The band of the Si-O stretch of O bonded to Hf and Si (the lower in wavenumber of 2 such; one mode per cell) at the reacting site after the step O-H* + O-Hf(NEtMe)3* → (O)2Hf(NEtMe)2* + HNEtMe (earlier: Hf(NEtMe)4 binds at O-H and loses NEtMe as HNEtMe) on amorphous SiO₂ with a surface OH density of 4.1 nm⁻² (supercell cross-section 1.5 nm²) was studied in PBEsol (remark: such values missed their lab check in r2SCAN+rVV10; one small patch, and a learned potential made the glass; the product may have lower forms), where its harmonic frequency equals 940 1/cm.

Within RPBE ΔSCF on r2SCAN+rVV10 geometries, a surface Si atom (bonded to 4 Ni and Si, and to C of the adsorbate; 0.1 Å above the adsorbate-free surface's top heavy atom; one of 2 alike) beside intact adsorbed thiophene on clean NiSi(010) slab (Miller indices referred to the Pnma cell with b shortest) (adsorbed at a surface density of 0.89 × 10¹⁴ per cm²) (remark: its lab check passed, but had no case like this; the thin slab distorts; the surface is metastable, as it has a lower form) is found to have a Si 2p3/2 core-level binding energy (CLBE, Fermi-level reference, aligned to one measured peak) of 99.44 eV and a silicon 2p3/2 core-electron binding energy shift (ΔCEBE) from the same level in the substrate of -0.23 eV.

the insertion reaction SiCl₄ + SiH₂ → SiH₂ClSiCl₃ in the gas phase was studied in ωB97M-V//ωB97X-D3(BJ), where its H(products) − H(reactants) at 298 K equals -216.0 kJ mol⁻¹, its reaction Gibbs energy ΔrG at 100 °C and 1 bar equals -165.5 kJ mol⁻¹, its reaction Gibbs energy ΔrG at 200 °C and 1 bar equals -151.0 kJ mol⁻¹, its reaction Gibbs energy ΔrG at 300 °C and 1 bar equals -136.5 kJ mol⁻¹ and its reaction Gibbs energy ΔrG at 400 °C and 1 bar equals -122.0 kJ mol⁻¹.

Within TASK, an O vacancy near the interface of amorphous HfO2 on amorphous In3GaZn2O8 (6.6 Å into the amorphous In3GaZn2O8 from interface 2, at a site bonded to 1 Ga + 1 In + 1 Zn) (remark: one site in one model; shallow levels aren't counted; the defect moves or rebonds away from this site; a nearby site is lower; a lower state of another sort isn't counted; a lower structure may be missing) is found to have an energetically favored charge state with the Fermi level at the top of the valence band of amorphous In₃GaZn₂O₈ of 2 e and a stable charge q with the Fermi energy at the amorphous In₃GaZn₂O₈ conduction-band edge of 0.00 e.

A Zn atom (with a share of the trapped electrons; neighbours O at 2.07, 2.12 and 2.16 Å; nearest metal Ga at 2.61 Å; 1.68 Å from the defect) at an O vacancy holding one H (charge -1; as H on metal; the missing O was bonded to 2 Ga and 1 Zn; nearest metals Ga at 1.6 Å, Zn at 1.7 Å, Ga at 2.1 Å, Ga at 3.1 Å and Zn at 3.5 Å) in amorphous InGaZnO₄ generated with a cooling rate of 3 K/ps was studied in r2SCAN (remark: not checked against measurements; a learned potential made the glass; it may ionize in a larger cell; metals trap two of the electrons, and in HSE06 such forms are almost never as stable as charge +1; without the cell's charged background, about 0.2 eV higher per unit of positive charge; with the core hole its sign may differ), where its Zn 1s binding energy shift in the initial-state approximation, relative to the Zn mean in the pristine film equals 0.73 eV and its change in the atom's initial-state Zn 1s binding energy on introducing the defect equals 0.35 eV.

the first transition state in the aqueous cleavage of the Ga-O bond of Ga(OH)2(H2O)-OIn(OH)2(H2O) (a cluster model of an oxide of In, Ga, Zn or Sn, such as IGZO or ITO) by H2O2 (keeping its O-O bond) (3 further explicit waters, etchant at 1 mol/L, a path on which the metal first binds the new group; at this point: Ga-O forms and H transfer) was studied in B3LYP-D4/C-PCM, where its gallium–oxygen separation along the bond to the leaving group equals 1.955 angstrom, its imag. freq. (abs. value) equals 377 1/cm, its length of the forming Ga–O bond equals 2.154 angstrom and its ∠(incoming group···central atom–leaving group) equals 82 deg.

The etch step HBr(g) → Br (on 2 Hf) + H (on 1 O) (HBr splitting its H-Br bond, starting over Hf and O) on unmodified (001) face of monoclinic-phase HfO₂ (1.06 nm^2 surface supercell) was studied in HSE06-D3(BJ)//r2SCAN+rVV10 (remark: not checked against measurements; other bonds change too; the surface is metastable, as it has a lower form), where its ΔE_rxn for the same dissociation from isolated reactants to the lowest-energy product located (not necessarily the bonding shown in the equation) equals -3.25 eV.

oxygen vacancy in amorphous Ga–Zn–O (Ga:Zn = 2:1) (168-atom cell, configuration 4) was studied in r2SCAN (remark: a learned potential made the glass; not checked against measurements; the RPA puts such levels lower in energy), where its (+2/0) charge transition level below the conduction band minimum, between the most stable site of each charge state equals 0.09 eV.

a free-standing (001) slab of tetragonal (P42/nmc) ZrO₂ with 6 cation layers (Miller indices referred to a 3.6 × 3.6 × 5.2 Å cell, 1 NH₃ adsorbed per 26 Å² surface cell on each side) was studied in r2SCAN+rVV10 (remark: not checked against measurements; the film left that phase as it relaxed, and what it became depends on the search; sensitive to the arrangement of H), where its average bond length of OH bonded to 2 cations on the surface with the higher vacuum level equals 2.17 angstrom and its average Bader charge of OH bonded to 2 cations on the surface with the higher vacuum level equals -0.71 e.

Within rev-vdW-DF2, the reaction RuO(OH)* → RuO2* + H* on Al-terminated RuAl(100) (remark: this method missed its lab check) is found to have an energy barrier for the surface reaction from the adsorbed initial state of 1.00 eV.

Ni at the C position (NiC) in trigonal Ta₂C [P-3m1, no. 164] (Δμi ≤ 0 and vacancy E_f ≥ 0 as the only bounds on the rich limits, no limits from other compounds) was studied in PBEsol on r2SCAN geometries (remark: not checked against measurements), where its dissolution energy of Ni from bulk Ni (Ta-rich) equals 3.31 eV and its dissolution energy of Ni from bulk Ni (C-rich) equals 5.31 eV.

Within scalar-relativistic r2SCAN, an isolated pair of neutral Zn and Te atoms (lowest electronic state found, relative to the separate atoms) (remark: not checked against measurements) is found to have an E_int at R = 0.7 Å of 735.4 eV, an E_int at R = 0.8 Å of 448.8 eV, an E_int at R = 0.9 Å of 272.5 eV, an E_int at R = 1 Å of 165.9 eV, an E_int at R = 1.1 Å of 102.6 eV and an E_int at R = 1.2 Å of 64.51 eV.

The reaction BH3(g) → BH2* + H* (dissociative adsorption; BH2 goes to the Ge atom and H to the Si atom) at the two atoms of one dimer (bare Si and bare Ge) on clean Si(001)-(2×1) (periodic surface cell, 2.36 nm²) was studied in r2SCAN+rVV10 (remark: other bonds change too), where its ZPE correction to the reaction energy, separated reactants → product equals 0.08 eV.

Within HSE06, regular O atom near the a-HfO₂/a-InGaZnO₄ interface (2.0 Å into the amorphous InGaZnO4 from interface 2, total charge +1, reaction: O-H → H on another O, sought towards the channel's middle) (remark: one path at one site in one model; may include a change elsewhere in the stack; more than one step, with one saddle converged; not checked against measurements) is found to have an Ea (forward) of 0.97 eV and a reverse barrier of 1.47 eV.

Within RPBE on rescaled r2SCAN geometries, the B-N pair (interstitial B and interstitial N) in Cu [Fm-3m] (108-site supercell, 1.44 Å apart, sharing 2 host neighbours, B beside 6 Cu, N beside 6 Cu) (remark: not checked against measurements; the lone B has another site of nearly the same energy) is found to have an E_bind (> 0 attractive, < 0 repulsive) of 0.377 eV.

Within scalar-relativistic r2SCAN, the isolated neutral Ru–Os diatomic system (lowest-energy spin-unrestricted solution found) is found to have a net number of unpaired spins at a separation of 0.45 Å of 4, a net number of unpaired spins at a separation of 0.5 Å of 4, a net number of unpaired spins at a separation of 0.6 Å of 6, a net number of unpaired spins at a separation of 0.7 Å of 6, a net number of unpaired spins at a separation of 0.9 Å of 4 and a net number of unpaired spins at a separation of 1 Å of 4.

Within binary-encounter-Bethe (BEB) theory on Hartree-Fock orbitals with an ωB97M-V threshold, gaseous CF3COOH (name: trifluoroacetic acid) (remark: not checked against measurements) is found to have an ionization rate constant Kiz for Maxwellian electrons at Te = 2 eV of 2.9e-17 m³/s, an ionization rate constant Kiz for Maxwellian electrons at Te = 3 eV of 3.7e-16 m³/s, an ionization rate constant Kiz for Maxwellian electrons at Te = 5 eV of 3.8e-15 m³/s and an ionization rate constant Kiz for Maxwellian electrons at Te = 10 eV of 3.1e-14 m³/s.

Ba-substituted polar orthorhombic HfO₂ with Ba on 3.12% of cation sites and 1.56% of the O sites vacant to compensate it ((001)-oriented film at -2% biaxial strain, single Hf₃₁BaO₆₃ special quasirandom structure, lowest unconstrained polarization-switching path found for 32 formula units) was studied in HSE06 on r2SCAN+rVV10 geometries (remark: not checked against measurements; the path passes a structure below both polar states), where its ferroelectric switching barrier equals 32.2 meV per formula unit.

The band of the Al-O stretch of OH bonded to two Al (mixed with the bend of OH bonded to two Al; motion of the slab's own bonds; 5 modes per cell) at the reacting site before the step O-H* + O-HfCl3* → (O)2HfCl2* + HCl (earlier: HfCl4 binds at O-H and loses Cl as HCl) on hydroxylated (0001) surface of α-Al₂O₃ at a bridging OH coverage of 15.3 nm⁻² (supercell cross-section 1.4 nm²) was studied in r2SCAN+rVV10 (remark: not checked against measurements; less sure, as it couples to atoms that were held), where its per-cell infrared absorption intensity for light polarized normal to the surface equals 25 km/mol.

the reaction NCCN* → 2 CN* on Mo(110) was studied in r2SCAN+rVV10//rev-vdW-DF2 (remark: not checked against measurements), where its ΔE of reaction with adsorbates at infinite separation equals -1.12 eV.

A free-standing 0.64 nm thick (10-10) film of Co [P63/mmc] (6 atomic layers, both faces Co-terminated and cut 0.71 Å above the next layer, 300 K, current along [1-210]) was studied in RPBE on rescaled PBEsol geometries (remark: not checked against measurements), where its Sharvin conductance per unit width with EF shifted by -0.2 eV equals 11.1 G₀/nm, its Sharvin conductance per unit width with EF shifted by -0.1 eV equals 10.5 G₀/nm, its Sharvin conductance per unit width with EF shifted by +0.1 eV equals 10.0 G₀/nm and its Sharvin conductance per unit width with EF shifted by +0.2 eV equals 11.4 G₀/nm.

An N atom (bonded to 2 Si at 1.74 to 1.75 Å and 1 Ga at 1.92 Å; 3.0 Å from the defect's centre; 1.1 Å into the amorphous Si3N4 from the interface at the Ga face (0001) of GaN) at an N vacancy (charge 0; spin moment 1 μB; 1.4 Å into the GaN from the interface at the Ga face (0001) of GaN) in a stack of polar-oriented GaN with Si₃N₄ overlayers was studied in PBEsol ΔSCF on HSE06 geometries (remark: atoms' shifts narrowly missed their lab check; one small model of the interface; the mean of any spin-split line; includes this model's interface dipole), where its N 1s BE shift (reference: mean line position inside defect-free GaN) equals -0.24 eV.

Within r2SCAN, Y-substituted polar orthorhombic Hf₀.₅Zr₀.₅O₂ with Y on 6.25% of cation sites and 1.56% of the O sites vacant to compensate it (ε = +2% (biaxial), (111) film, Hf₁₅Zr₁₅Y₂O₆₃ SQS supercell, uniform P reversal along the tetragonal-mediated path) (remark: not checked against measurements) is found to have a ferroelectric switching barrier of 31.4 meV per formula unit, an energy of the switched state referenced to the as-built state, dopants staying on the same sites of 10.5 meV per formula unit and a spontaneous polarization Ps (half the switched charge along c) of 41.0 μC/cm2.

The 60° perfect dislocation in cubic ZnSe [F-43m, no. 216] (Burgers vector b = 1/2⟨110⟩, ξ = ⟨110⟩, glide on (111), lowest-energy core configuration among those tried, dipole supercell, d_core–core = 19 Å) was studied in r2SCAN (remark: not checked against measurements; the cell has little or no gap, so it may not be converged), where its minimum bond angle at the Se core equals 82 deg and its largest bond angle in the Se core equals 134 deg.

AlHBr⁻ formation by electron attachment to gas-phase AlHBr₂ with loss of a neutral bromine atom was studied in ωB97M-V//ωB97X-D3(BJ) (remark: not checked against measurements), where its 0 K thermochemical threshold energy equals 2.54 eV.

Within transition-state theory on ωB97M-V//r2SCAN+rVV10, Si2H6 adsorbed on amorphous Si2N2O with 1.7 NH2, 3.4 OH and 3.4 NH per nm² (1.18 nm² cell) (remark: not checked against measurements; one patch of a glass that a learned potential made; the slab has a lower form) is found to have an Arrhenius activation energy of molecular desorption at 250 °C of 0.44 eV, a base-10 logarithm of the rate constant for desorption of the intact molecule in s⁻¹ at 150 °C of 10.4, a base-10 logarithm of the rate constant for desorption of the intact molecule in s⁻¹ at 250 °C of 11.5, a base-10 logarithm of the rate constant for desorption of the intact molecule in s⁻¹ at 350 °C of 12.1 and a base-10 logarithm of the rate constant for desorption of the intact molecule in s⁻¹ at 450 °C of 12.6.

Within r2SCAN+rVV10//rev-vdW-DF2, an adlayer of NH2 on Al/Ir-terminated IrAl(110) (1.02 nm² cell) (remark: not checked against measurements) is found to have an average formation energy per adsorbate with respect to NH₃ and H₂ gases, 1.0 adsorbates/nm² of -0.60 eV, an average formation energy per adsorbate with respect to NH₃ and H₂ gases, 3.9 adsorbates/nm² of -0.63 eV, an average formation energy per adsorbate with respect to NH₃ and H₂ gases, 5.9 adsorbates/nm² of -0.58 eV, an average formation energy per adsorbate with respect to NH₃ and H₂ gases, 7.8 adsorbates/nm² of -0.57 eV and an average formation energy per adsorbate with respect to NH₃ and H₂ gases, 8.8 adsorbates/nm² of -0.40 eV.

Within ωB97M-V//ωB97X-D3(BJ), the gas-phase dissociation Fe(acac)2⁻ → Fe(acac) + acac⁻ (acac: acetylacetonato) (remark: not checked against measurements; spin-contaminated; a ground state's spin is unsure) is found to have a ΔE of dissociation at 0 K of 2.27 eV.

P at the Si position adjacent to Ge at the Si position (PSi–GeSi) in beta-Si₃N₄ (charge +1, C1 symmetry, atom: the defect's P, with 4 N as neighbours) was studied in HSE06 at r2SCAN's lattice, where its Einstein wavenumber ν̃_E in the stiffest direction with the remaining atoms held fixed equals 659 1/cm.

the H-MoSTe/WSe₂ van der Waals bilayer (AbA BaB, upper layer ordered S-Mo-Te from the interface) (stacking listed bottom to top, anions in uppercase, layers strained to a common in-plane lattice constant) was studied in r2SCAN+rVV10 (remark: not checked against measurements), where its vacuum-aligned VBM at Γ (upper-side vacuum) equals -3.815 eV, its proportion of the valence-band-edge state localised in layer 1 from the bottom equals 67 %, its proportion of the valence-band-edge state localised in layer 2 from the bottom equals 33 %, its energy of the conduction band bottom at 0.56 of the Γ-to-K line with the top-side vacuum level set to zero equals -3.332 eV, its contribution of layer 1 from the bottom to the conduction band minimum equals 2 % and its contribution of layer 2 from the bottom to the conduction band minimum equals 98 %.

A Zn atom (bonded to 4 O at 1.92 to 2.06 Å) in a-In–Ga–Zn–O with cation ratio In:Ga:Zn = 1:1:4 (defect-free, melt-quenched sample 4) was studied in r2SCAN (remark: such values missed their lab check; a learned potential made the glass), where its ⁶⁷Zn quadrupolar coupling constant C_Q equals -19.4 MHz and its electric-field-gradient (EFG) asymmetry η equals 0.18.

Within one-shot HSE06 on r2SCAN+rVV10 orbitals and geometries, a free-standing HfO₂ slab (parent phase: monoclinic P21/c, orientation: (-111), cation layers: 6) (2×1 cell, bare, doped with 2 Al for Hf and 1 O vacancy per 87 Å² cell, dopants in the middle layers) (remark: not checked against measurements) is found to have an E_sol (α-Al2O3 and m-HfO₂ references) of 1.542 eV per Al.